transition-state theory on optB88-vdW//r²SCAN+rVV10 (no better than guessing on published processes) predicts that the initial uptake of tricarbonyl(trimethylenemethane)ruthenium after the inhibitor (dimethylamino)trimethylsilane (100 Pa; a layer with a one-molecule gap in each cell wherever it stays) on bare Ru(0001) versus β-Si3N4(0001) with 6.0 OH and 6.0 NH per nm² (precursor at 10 Pa) (remark: r2SCAN+rVV10 missed its lab check on sticking probabilities; first steps on ideal surfaces, not a film's selectivity; the limits are for a further step that takes 1 s or no time; the slab has a lower form; this approach missed its lab check on selectivity; uptake on Ru(0001) may be too high; uptake on hydroxylated Si3N4 is rough) has a lower-bound estimate of the decadic logarithm of the uptake-rate ratio of Ru(0001) to hydroxylated Si3N4 at 250 °C of 10.0, a lower-bound estimate of the decadic logarithm of the uptake-rate ratio of Ru(0001) to hydroxylated Si3N4 at 350 °C of 9.2, an upper bound of log10 of the Ru(0001)-to-hydroxylated-Si3N4 uptake-rate ratio at 250 °C of 11.5 and an upper bound of log10 of the Ru(0001)-to-hydroxylated-Si3N4 uptake-rate ratio at 350 °C of 10.4.